Simulation summary

[RPBE//rev-vdW-DF2] elementary step SiHOC(CH3)(CHC(CH3)(O))(ads) → acac(ads) + SiH(ads) on the Rh(211) surface, acac: acetylacetonate (remark: not checked against measurements; a bond is so stretched that an adsorbate may be little more than its pieces): reaction energy (each species adsorbed separately) = -0.77 eV